r²SCAN+rVV10 predicts that Fm-3m Ir(100) on P63mc GaN(11-20) (remark: this method failed a lab check: work of separation) has a work of separation W_sep of 3.19 J/m².
r²SCAN+rVV10 predicts that Im-3m Cr(100) on P213 RuSi(100) (remark: this method failed a lab check: work of separation) has a work of separation W_sep of 2.95 J/m².
r²SCAN+rVV10 gives the HfMo2(100) (Fd-3m)/Na3PaF8(001) (I4/mmm) interface (remark: this method failed a lab check: work of separation) a work of separation W_sep of 1.29 J/m².
r²SCAN+rVV10 gives the BeF2(10-11) (P3121)/La2SiO5(010) (P21/c) interface a work of separation W_sep of 1.21 J/m², a shortest nearest-neighbor distance across the interface of 1.53 Å and an interface dipole of 0.78 eV.
r²SCAN+rVV10 gives Fd-3m La2Hf2O7(110) on I4/mmm Ba2ZrS4(110) a work of separation W_sep of 0.87 J/m², a shortest nearest-neighbor distance across the interface of 1.96 Å and an interface dipole of -0.91 eV.
r²SCAN+rVV10 gives Mo(110)/Sc-terminated aluminium diboride-type ScB2(0001) a work of separation W_sep of 3.86 J/m², a work of adhesion (limited to the metal's work of cohesion) of 3.86 J/m², a contact angle (CA) of 82 ° and an interfacial spacing d of 2.53 Å.
r²SCAN+rVV10 gives the ZrSi(111) (Cmcm)/PtF4(110) (Fdd2) interface (remark: this method failed a lab check: work of separation) a work of separation W_sep of 6.14 J/m².
r²SCAN+rVV10 gives the BaMg2As2(0001) (P-3m1)/InSiTe3(0001) (P-31m) interface a work of separation W_sep of 0.38 J/m², a shortest nearest-neighbor distance across the interface of 2.95 Å and an interface dipole of -0.34 eV.
r²SCAN+rVV10 predicts that P63/mmc Zr2InN(0001) on P-3m1 Ho2O2Se(0001) (remark: this method failed a lab check: work of separation) has a work of separation W_sep of 1.68 J/m².
r²SCAN+rVV10 gives Cu(001)/shcherbinaite-type V2O5(001) (remark: this method failed a lab check: a work of adhesion's change between two substrates) a work of separation W_sep of 1.06 J/m², a work of adhesion (limited to the metal's work of cohesion) of 1.06 J/m² and a contact angle (CA) of 118 °.
r²SCAN+rVV10 predicts that C2221 BaNb2O6(010) on Fd-3m La2Zr2O7(110) has a work of separation W_sep of 1.42 J/m², a shortest nearest-neighbor distance across the interface of 2.01 Å and an interface dipole of 1.09 eV.
r²SCAN+rVV10 gives the Na3As(10-10) (P63/mmc)/HfO2(110) (Fm-3m) interface a work of separation W_sep of 0.85 J/m², a shortest nearest-neighbor distance across the interface of 2.19 Å and an interface dipole of -0.55 eV.
r²SCAN+rVV10 predicts that TiAl(101)/rock salt-type BaO(110) (remark: this method failed its lab check) has a work of separation W_sep of 1.76 J/m², a work of adhesion (limited to the metal's work of cohesion) of 1.76 J/m² and a contact angle (CA) of 98 °.
r²SCAN+rVV10 predicts that Pnma GeS(100) on Fm-3m BaF2(111) has a work of separation W_sep of 0.30 J/m², a shortest nearest-neighbor distance across the interface of 2.65 Å and an interface dipole of 0.41 eV.
r²SCAN+rVV10 predicts that the Nb2GaC(10-10) (P63/mmc)/ScPdSb(110) (F-43m) interface (remark: this method failed a lab check: work of separation) has a work of separation W_sep of 1.66 J/m².
r²SCAN+rVV10 gives Cmcm NiB(010) on P-6m2 InSe(0001) (remark: this method failed a lab check: work of separation) a work of separation W_sep of 0.39 J/m².
r²SCAN+rVV10 predicts that Ni(111)/rutile-type ZnF2(100) (remark: this method failed a lab check: a work of adhesion's change between two substrates) has a work of separation W_sep of 0.72 J/m², a work of adhesion (limited to the metal's work of cohesion) of 0.72 J/m² and a contact angle (CA) of 135 °.
r²SCAN+rVV10 gives Bi(0001)/TiSi2(111) (C49 type) a work of separation W_sep of 0.68 J/m², a work of adhesion (limited to the metal's work of cohesion) of 0.62 J/m², a contact angle (CA) of 0 ° and an interfacial spacing d of 2.41 Å.
r²SCAN+rVV10 predicts that Pnnm Pd2B(101) on I4/mmm ZrH2(101) has a work of separation W_sep of 2.69 J/m², a shortest nearest-neighbor distance across the interface of 2.06 Å and an interfacial contact potential of 1.40 eV.
r²SCAN+rVV10 predicts that the TmAu(110) (Pm-3m)/InSe(0001) (P-6m2) interface (remark: this method failed a lab check: work of separation) has a work of separation W_sep of 1.40 J/m².
r²SCAN+rVV10 predicts that the Cu2GeTe3(101) (Imm2)/Ge4As2Te7(0001) (R-3m) interface (remark: this method failed a lab check: work of separation) has a work of separation W_sep of 0.53 J/m².
r²SCAN+rVV10 gives the SrWO4(001) (I41/a)/AlP(100) (F-43m) interface a work of separation W_sep of 1.55 J/m², a shortest nearest-neighbor distance across the interface of 1.84 Å and an interface dipole of -1.50 eV.
r²SCAN+rVV10 gives the LaAsTe(001) (Pnma)/Sb2Se3(101) (Pnma) interface a work of separation W_sep of 0.51 J/m², a shortest nearest-neighbor distance across the interface of 2.85 Å and an interface dipole of -0.76 eV.
r²SCAN+rVV10 gives the TiC(100) (Fm-3m)/TiO2(100) (P42/mnm) interface (remark: this method failed a lab check: work of separation) a work of separation W_sep of 1.10 J/m².
r²SCAN+rVV10 predicts that the Er2O2Se(01-11) (P-3m1)/TlF(100) (Pbcm) interface has a work of separation W_sep of 0.36 J/m², a shortest nearest-neighbor distance across the interface of 2.16 Å and an interface dipole of 0.66 eV.
r²SCAN+rVV10 predicts that P-4m2 InGaSb2(001) [zincblende (100)] on P42/mmc PtS(110) has a work of separation W_sep of 1.57 J/m², a shortest nearest-neighbor distance across the interface of 2.49 Å and an interface dipole of -1.33 eV.
r²SCAN+rVV10 predicts that the ZrSi2(021) (Cmcm)/WSe2(0001) (P63/mmc) interface (remark: this method failed a lab check: work of separation) has a work of separation W_sep of 0.35 J/m².
r²SCAN+rVV10 predicts that the Co2MnSn(100) (Fm-3m)/CuS2(100) (Pa-3) interface has a work of separation W_sep of 3.10 J/m², a shortest nearest-neighbor distance across the interface of 2.13 Å and an interfacial contact potential of -0.98 eV.
r²SCAN+rVV10 predicts that the ZrSe3(001) (P21/m)/HfGeTe4(010) (Cmc21) interface has a work of separation W_sep of 0.16 J/m², a shortest nearest-neighbor distance across the interface of 3.51 Å and an interface dipole of 0.09 eV.
r²SCAN+rVV10 predicts that the WS2(0001) (P63/mmc)/MgF2(101) (P42/mnm) interface has a work of separation W_sep of 0.29 J/m², a shortest nearest-neighbor distance across the interface of 2.99 Å and an interface dipole of -0.11 eV.
r²SCAN+rVV10 predicts that Pm-3m BaNbO3(110) on P6/mmm VB2(10-11) has a work of separation W_sep of 1.65 J/m², a shortest nearest-neighbor distance across the interface of 1.49 Å and an interfacial contact potential of -1.62 eV.
r²SCAN+rVV10 gives the Pb2ZrTiO6(110) (I4mm) [perovskite (100)]/PdSe2(001) (Pbca) interface a work of separation W_sep of 0.63 J/m², a shortest nearest-neighbor distance across the interface of 2.84 Å and an interface dipole of 0.15 eV.